Crystal & Space group & System & Theory & Result \\
\hline
HfTa$_3$C$_4$ & R-3m & - & PBE & a-axis length 3.191 angstrom; unit-cell edge length c 31.30 angstrom \\
tetragonal germanium disulfide (110) surface & I-42d & 9.8 Å thick film & PET-OMat-S (machine-learned potential) & surface energy σ 0.46 J/m² \\
ZrTiSi2 & Pmc21 & neutral Zr vacancy, 32-atom cell & PBEsol & N(E) within ~0.4 eV of E$_F$ 0.465 states/eV per atom \\
SbSI (antimony sulfoiodide) & Pnma & Se-on-I substitution, 1 of 8 replaced & PBE+D3(BJ) & substitution energy E$_{sub}$ 1.69 eV \\
Li$_2$VBiO$_6$ & R3 & - & AM05 & volume per atom 11.2 A^3/atom \\
ordered AlP$_{0.6}$As$_{0.4}$ (11-20) surface & R3m & 5.9 Å thick film & SevenNet-0+D3(BJ) (machine-learned potential) & surface energy σ 0.99 J/m² \\
Pb$_6$S$_5$Se & P-3m1 & - & HSE06@PBE & calculated band gap 0.60 eV \\
Hf4TiN5 & C2/m & - & PBEsol & a-axis length 10.43 angstrom; unit-cell parameter b 3.143 angstrom; unit-cell edge length c 7.697 angstrom \\